F6 K1 Pu1 Sn1 (P3, No. 143) was studied in r2SCAN shifted to the HSE06 gap, where its direct absorption edge (α = 1 μm⁻¹) equals 3.65 eV, its theoretical energy difference ΔE (absorption onset minus band gap) equals 0.04 eV, its direct absorption edge (α = 10 μm⁻¹) equals 7.43 eV, its 589 nm absorption coefficient due to k-conserving transitions equals 0.00 per μm and its photovoltaic efficiency limit of a 0.5 μm film from direct optical transitions equals 0.2 %.
As1 Cl1 Co2 O4 (P21/m, No. 11) was studied in r2SCAN+U shifted to the HSE06 gap, where its direct absorption edge (α = 1 μm⁻¹) equals 4.68 eV, its theoretical energy difference ΔE (absorption onset minus band gap) equals 0.20 eV, its direct absorption edge (α = 10 μm⁻¹) equals 5.39 eV, its 589 nm absorption coefficient due to k-conserving transitions equals 0.00 per μm and its photovoltaic efficiency limit of a 0.5 μm film from direct optical transitions equals 0.0 %.
Ce3 Na3 S8 Th1 (R-3m, No. 166) was studied in r2SCAN+rVV10 shifted to the HSE06 gap, where its direct absorption edge (α = 1 μm⁻¹) equals 3.06 eV, its theoretical energy difference ΔE (absorption onset minus band gap) equals 0.04 eV, its direct absorption edge (α = 10 μm⁻¹) equals 5.30 eV, its 589 nm absorption coefficient due to k-conserving transitions equals 0.00 per μm and its photovoltaic efficiency limit of a 0.5 μm film from direct optical transitions equals 3.4 %.
Within r2SCAN+U+rVV10 shifted to the HSE06 gap, Ni(OH)Cl (R3m) is found to have a direct absorption edge (α = 1 μm⁻¹) of 4.92 eV, a theoretical energy difference ΔE (absorption onset minus band gap) of 0.44 eV, a direct absorption edge (α = 10 μm⁻¹) of 5.45 eV, a 589 nm absorption coefficient due to k-conserving transitions of 0.00 per μm and a photovoltaic efficiency limit of a 0.5 μm film from direct optical transitions of 0.0 %.
Within r2SCAN shifted to the HSE06 gap, O4 S1 Te1 (Ima2, No. 46) is found to have a direct absorption edge (α = 1 μm⁻¹) of 4.63 eV, a theoretical energy difference ΔE (absorption onset minus band gap) of 0.27 eV, a direct absorption edge (α = 10 μm⁻¹) of 4.65 eV, a 589 nm absorption coefficient due to k-conserving transitions of 0.00 per μm and a photovoltaic efficiency limit of a 0.5 μm film from direct optical transitions of 0.0 %.
Ca2 Na1 O4 Tl1 (Imma, No. 74) was studied in r2SCAN shifted to the HSE06 gap, where its direct absorption edge (α = 1 μm⁻¹) equals 3.01 eV, its theoretical energy difference ΔE (absorption onset minus band gap) equals 0.42 eV, its direct absorption edge (α = 10 μm⁻¹) equals 3.67 eV, its 589 nm absorption coefficient due to k-conserving transitions equals 0.00 per μm and its photovoltaic efficiency limit of a 0.5 μm film from direct optical transitions equals 3.7 %.
Within r2SCAN+rVV10 shifted to the HSE06 gap, Cl1 Cs4 F2 H1 (P2/m, No. 10) is found to have a direct absorption edge (α = 1 μm⁻¹) of 4.65 eV, a theoretical energy difference ΔE (absorption onset minus band gap) of 0.27 eV, a direct absorption edge (α = 10 μm⁻¹) of 4.96 eV, a 589 nm absorption coefficient due to k-conserving transitions of 0.00 per μm and a photovoltaic efficiency limit of a 0.5 μm film from direct optical transitions of 0.0 %.
Mn1 O6 Sb2 Se1 (C2/c, No. 15) was studied in r2SCAN+U shifted to the HSE06 gap, where its direct absorption edge (α = 1 μm⁻¹) equals 3.82 eV, its theoretical energy difference ΔE (absorption onset minus band gap) equals 0.61 eV, its direct absorption edge (α = 10 μm⁻¹) equals 4.16 eV, its 589 nm absorption coefficient due to k-conserving transitions equals 0.00 per μm and its photovoltaic efficiency limit of a 0.5 μm film from direct optical transitions equals 0.8 %.
C2 Cs1 La1 O6 (C2/c, No. 15) was studied in r2SCAN shifted to the HSE06 gap, where its direct absorption edge (α = 1 μm⁻¹) equals 6.34 eV, its theoretical energy difference ΔE (absorption onset minus band gap) equals 0.26 eV, its direct absorption edge (α = 10 μm⁻¹) equals 6.82 eV, its 589 nm absorption coefficient due to k-conserving transitions equals 0.00 per μm and its photovoltaic efficiency limit of a 0.5 μm film from direct optical transitions equals 0.0 %.
Ca1 Mn1 O3 (Cmcm, No. 63) was studied in r2SCAN+U shifted to the HSE06 gap, where its direct absorption edge (α = 1 μm⁻¹) equals 3.18 eV, its theoretical energy difference ΔE (absorption onset minus band gap) equals 0.46 eV, its direct absorption edge (α = 10 μm⁻¹) equals 3.25 eV, its 589 nm absorption coefficient due to k-conserving transitions equals 0.00 per μm and its photovoltaic efficiency limit of a 0.5 μm film from direct optical transitions equals 2.7 %.
Within r2SCAN+rVV10 shifted to the HSE06 gap, Cl1 H6 N2 Rb1 (Ibam, No. 72) is found to have a direct absorption edge (α = 1 μm⁻¹) of 6.64 eV, a theoretical energy difference ΔE (absorption onset minus band gap) of 0.55 eV, a direct absorption edge (α = 10 μm⁻¹) of 7.45 eV, a 589 nm absorption coefficient due to k-conserving transitions of 0.00 per μm and a photovoltaic efficiency limit of a 0.5 μm film from direct optical transitions of 0.0 %.
RaYbSi4N7 (P63mc) was studied in r2SCAN shifted to the HSE06 gap, where its direct absorption edge (α = 1 μm⁻¹) equals 3.56 eV, its theoretical energy difference ΔE (absorption onset minus band gap) equals 0.01 eV, its direct absorption edge (α = 10 μm⁻¹) equals 4.49 eV, its 589 nm absorption coefficient due to k-conserving transitions equals 0.00 per μm and its photovoltaic efficiency limit of a 0.5 μm film from direct optical transitions equals 1.0 %.